Q: What does r2SCAN on r2SCAN+rVV10 geometries give for an unsupported (111) nanosheet comprising 6 cationic layers of orthorhombic Pca21-HfO$_{2}$ (polar axis c, 1 × (OH⁻ on +P face, H⁺ on −P face) per 45 Å² cell, 2 Gd on Hf sites and 1 O vacancy per cell, dopants in the outermost cation plane on the negative side) (remark: the same calculation in r2SCAN+rVV10 missed its lab check; includes a lasting rearrangement of the host; the doped film is only metastable with the dopants in the middle)?
A: The dopant segregation energy ΔE$_{seg}$ from the slab centre (negative when favoured) is -0.811 eV per Gd.